Calculated properties

With RPBE ΔSCF on r2SCAN+rVV10 geometries, we obtain for a surface Mo atom (bonded to 10 Mo, and to 2 Cl and Mo of the adsorbate; 0.1 Å above the adsorbate-free surface's top heavy atom) beside the adsorbed product of the step MoOCl4 → MoOCl3* + Cl* on clean Mo(110) (at a coverage of 0.89/nm²) (remark: its lab check passed, but had no case like this; the product may have lower forms) a Mo 3d5/2 binding energy (referenced to the Fermi level, calibrated to one measured line) of 227.84 eV and a Mo 3d5/2 binding energy shift relative to the substrate peak of -0.05 eV.